Calculated properties

According to DFT-HSE06, CaIn<sub>2</sub>GeO<sub>6</sub> in No. 146 (R3-type order, 60% pairs of dissimilar atoms) (remark: doubtful: it includes the strain energy of another functional's geometry) has a ΔE relative to the R-3 ordered structure (40% unlike pairs) of 43.05 meV/atom.